Simulation summary

PET-MAD-S 1.6 (machine-learned potential) run on Al₃MoRh₂ (P4/mmm, #123) finished: isotropic shear modulus μ (Hill approximation) = 78.59 GPa, Young's modulus (Voigt–Reuss–Hill average) = 205.4 GPa, single-crystal elastic constant C11 = 287.5 GPa, single-crystal elastic constant C12 = 108.8 GPa, single-crystal elastic constant C13 = 149.6 GPa, single-crystal elastic constant C33 = 209.3 GPa
Stillinger-Weber (force field) run on CdS₂Se₂Zn₃ (Cm, #8) finished: isotropic shear modulus μ (Hill approximation) = 34.95 GPa, Young's modulus (Voigt–Reuss–Hill average) = 90.48 GPa, highest Γ-point phonon frequency of the simulation cell = 435.6 cm-1, ΔH_mix relative to Cd₂SSe (Cm) and Zn₂SSe (Cm) = 12.80 meV/atom, ν_VRH = 0.294, isotropic aggregate VP = 4.959 km/s
PET-OMAD-S (machine-learned potential) run on AgBS₂ (P2₁, #4) finished: isotropic shear modulus μ (Hill approximation) = 19.57 GPa, Young's modulus (Voigt–Reuss–Hill average) = 50.70 GPa, ν_VRH = 0.295, isotropic aggregate VP = 3.974 km/s, transverse sound velocity vt of the polycrystalline aggregate = 2.142 km/s, Debye temperature derived from elastic moduli = 272.7 K
DFT (PBEsol) run on KZn2AlO4 (I-42m) finished: isotropic shear modulus μ (Hill approximation) = 42.32 GPa, Young's modulus (Voigt–Reuss–Hill average) = 112.2 GPa, single-crystal elastic constant C11 = 212.1 GPa, single-crystal elastic constant C12 = 107.4 GPa, single-crystal elastic constant C13 = 93.35 GPa
PET-OMat-S (machine-learned potential) run on Al₂InN₄Sc (P4̄m2, #115) finished: isotropic shear modulus μ (Hill approximation) = 68.93 GPa, Young's modulus (Voigt–Reuss–Hill average) = 180.2 GPa, single-crystal elastic constant C11 = 283.0 GPa, single-crystal elastic constant C12 = 57.95 GPa, single-crystal elastic constant C13 = 128.2 GPa, single-crystal elastic constant C33 = 206.4 GPa
MACE-MPA-0 (machine-learned potential) run on Be₂BiGe₂Sb₃ (C2, #5) finished: isotropic shear modulus μ (Hill approximation) = 22.12 GPa, Young's modulus (Voigt–Reuss–Hill average) = 59.06 GPa, ν_VRH = 0.335, isotropic aggregate VP = 3.936 km/s, transverse sound velocity vt of the polycrystalline aggregate = 1.960 km/s, Debye temperature derived from elastic moduli = 219.4 K
PET-MAD-S 1.6 (machine-learned potential) run on Rb₂SSb₂Te₃ (P1, #1) finished: isotropic shear modulus μ (Hill approximation) = 4.70 GPa, Young's modulus (Voigt–Reuss–Hill average) = 12.23 GPa, ν_VRH = 0.300, isotropic aggregate VP = 1.980 km/s, transverse sound velocity vt of the polycrystalline aggregate = 1.058 km/s, Debye temperature derived from elastic moduli = 102.0 K
r2SCAN meta-GGA run on Al₂BP₃ (I4̄m2, #119) finished: isotropic shear modulus μ (Hill approximation) = 66.39 GPa, Young's modulus (Voigt–Reuss–Hill average) = 164.9 GPa, single-crystal elastic constant C11 = 199.7 GPa, single-crystal elastic constant C12 = 34.55 GPa, single-crystal elastic constant C13 = 72.13 GPa